Computed values

Formula  Theory  Remark  Reaction enthalpy at 298 K [kJ/mol]
gas-phase ligand-exchange reaction Zn(C₂H₅)₂ + AlH₃ → ZnH(C₂H₅) + AlH₂(C₂H₅)  CCSD(T)//ωB97X-D3(BJ)  not checked against measurements  -8.7